When WMoGeSi3 in Cm (+3% biaxial strain in the (001) plane) is calculated with r2SCAN, the computed energy band gap is 0.00 eV.
When orthorhombic Li<sub>2</sub>GaAlO<sub>4</sub> in No. 20 is calculated with PBE, the a-axis lattice constant is 7.457 Å, the lattice constant b is 7.528 Å, the lattice parameter c is 6.362 Å, the density ρ is 3.247 g/cm³, the average nearest-neighbor distance ⟨d<sub>NN</sub>⟩ is 1.834 Å and the shortest bond length from Li to its first coordination sphere is 1.950 Å.